| Crystal | Space group | Method | Remark | Highest zone-center phonon [cm⁻¹] |
|---|---|---|---|---|
| Mg3P2 (trimagnesium diphosphide) | P-3m1 | GGA-PBEsol | without LO-TO splitting | 339 |